First-principles data

When V$_{2}$TeO$_{8}$ (P-3) is calculated with r²SCAN+U+rVV10, the volume is 14.1 Å³/atom.
When AcNi$_{5}$ (P6/mmm) is calculated with DFT-r2SCAN, the spin polarisation of the current, negative for the minority spin is 8 %, the lowest plasma frequency of any direction is 3.70 eV, the highest plasma frequency of any direction is 4.32 eV, the resistivity times mean free path is 12.5 10⁻¹⁶ Ω m², the resistivity times mean free path, along the best axis is 10.0 10⁻¹⁶ Ω m² and the resistivity times mean free path, along the worst axis is 14.3 10⁻¹⁶ Ω m².
We ran DFT-r2SCAN on the (10-11) surface of Co4Sb9As3 (R-3) and found that its adsorption energy of whole H2 in r2SCAN is -0.46 eV.
We ran DFT-r2SCAN on Sc$_{15}$VRu$_{8}$OsPt$_{7}$ (Cm) and found that its Young's modulus is 185 GPa.
When the (0001) face of Lu$_{2}$Sc$_{2}$O$_{4}$(OH)$_{2}$Se (R-3m) is calculated with r²SCAN+rVV10, the semilocal ionisation energy is 1.57 eV and the semilocal electron affinity is -0.19 eV.
When Bi$_{4}$TeSe$_{5}$ (P-3m1) is calculated with DFT-HSE06, the calculated band gap is 0.92 eV.
When the (100) face of Hg$_{3}$CdSe$_{4}$ (Pmn2$_{1}$) is calculated with r²SCAN+rVV10, the surface energy is 0.31 J/m2.
When Ra$_{2}$Zr$_{6}$N$_{9}$ (P-1) is calculated with DFT-r2SCAN, the volume is 15.5 Å³/atom.
We ran DFT-r2SCAN on Ni$_{4}$GaSi$_{7}$ (P-43m) and found that its density is 5.27 g/cm³, its energy above competing phases is -11 meV/atom and its states at Fermi level is 0.21 per eV per atom.
When CoSb$_{2}$ (P2$_{1}$/c) is calculated with DFT-r2SCAN, the shear modulus is 57 GPa and the Young's modulus is 145 GPa.
When Ca$_{7}$BeMn$_{8}$Te$_{8}$O$_{48}$ (P1) is calculated with r²SCAN+U (remark: the magnetic order is undecided), the largest atomic moment is 2.60 μB, the magnetisation is 0.00 T and the lead of parallel spins over the best other order is -1 meV per magnetic atom.
When the (001) surface of Sc2Co3Si5 (C2/c) is calculated with DFT-r2SCAN, the work function is 4.37 eV.
When the (010) surface of Cs3LuAs2 (Ibam) is calculated with DFT-r2SCAN, the surface energy is 0.14 J/m2.
We ran DFT-HSE06 on NaSi$_{4}$As$_{5}$ (P2$_{1}$/m) and found that its calculated least direct gap is 1.18 eV.
When LaZr$_{2}$N$_{3}$ (P-3m1) is calculated with DFT-r2SCAN, the density is 7.33 g/cm³, the energy above competing phases is -7 meV/atom, the cohesive energy is 6.78 eV/atom and the states at Fermi level is 0.29 per eV per atom.
When Li$_{15}$CuNi$_{4}$(PO$_{4}$)$_{8}$ (P1) (gap: HSE06, wavelength: 589, thickness: 500) is calculated with r²SCAN+U with independent particles and HSE06's gap, at 589 nm, the refractive index at 589 nm, if that lies below the direct gap is 1.62 and the birefringence at 589 nm, if that lies below the direct gap is 0.033.
We ran DFT-HSE06 on Cu$_{23}$O$_{12}$ (P-3m1) and found that its calculated band gap is 0.00 eV.
We ran a learned potential, on slabs that it relaxed and DFT didn't on CuTi3N2 (P63/mmc) and found that its mean surface energy of the equilibrium shape, from slabs that a learned potential relaxed and DFT didn't is 2.09 J/m², its share of the equilibrium shape on its main form of face, from slabs that a learned potential relaxed and DFT didn't is 48 %, its flatness of the equilibrium shape, from slabs that a learned potential relaxed and DFT didn't is 1, its elongation of the equilibrium shape, from slabs that a learned potential relaxed and DFT didn't is 1.08 and its sphericity of the equilibrium shape, from slabs that a learned potential relaxed and DFT didn't is 0.93.
We ran HSE06, as a correction to r²SCAN+rVV10 on the (001) face of K$_{2}$Ba$_{2}$MgHf$_{2}$O$_{5}$F$_{6}$ (P4/nmm) (against: CdTe) and found that its ionisation energy by HSE06 is 4.75 eV and its electron affinity by HSE06 is -0.46 eV.
When Ba$_{2}$BiInO$_{6}$ (Fm-3m) is calculated with r²SCANh, the calculated least direct gap is 0.99 eV, the density is 7.69 g/cm³ and the energy above competing phases is -37 meV/atom.
When NiBi (Pmma) is calculated with r²SCAN+rVV10, the shear modulus is 25 GPa and the Young's modulus is 67 GPa.
When SrSn$_{3}$O$_{4}$ (P-62c) is calculated with DFT-HSE06, the calculated band gap is 2.35 eV.
When the (102) face of TiW$_{7}$ (P4/mmm) is calculated with DFT-r2SCAN, the surface energy is 3.67 J/m2.
When the (0001) surface of Ti2SbTe2 (P63/mmc) is calculated with DFT-r2SCAN, the surface energy is 0.08 J/m2.
When a (110) slab of Ir2TbP (Pnma) is calculated with DFT-r2SCAN (remark: perhaps lowered by a distortion), the surface energy is 1.31 J/m2.
When a (213)-oriented surface of CuB2O4 (I-4, tetragonal) is calculated with r²SCAN+U (remark: may be polar), the surface energy is 0.96 J/m2.
We ran the study of a defect (r²SCAN, along one configuration coordinate) on a substitutional Na impurity at the Be site in LiBe$_{2}$InSe$_{4}$ (I-4) and found that its room-temperature width of the acceptor's emission band is 0.36 eV and its defect's Huang-Rhys factor is 12.2.
We ran DFT-r2SCAN on FeCo$_{2}$ (P4/mmm) and found that its density is 8.54 g/cm³, its energy above competing phases is 11 meV/atom, its cohesive energy is 4.84 eV/atom and its states at Fermi level is 0.72 per eV per atom.
When ScTaC$_{2}$ (R-3m) is calculated with r²SCAN, for its lowest face, the surface energy is 1.62 J/m² and the work function is 4.19 eV.
When TlAlTiGeO$_{6}$ (C2) is calculated with DFT-r2SCAN, the net magnetic moment is 0.00 μB/atom.
When Be49C17N10 (R3m) is calculated with DFT-HSE06, the calculated band gap is 0.00 eV.
When Lu$_{3}$HfV$_{4}$O$_{12}$ (P2$_{1}$/m) is calculated with DFT-r2SCAN, the formation energy is -3.23 eV/atom.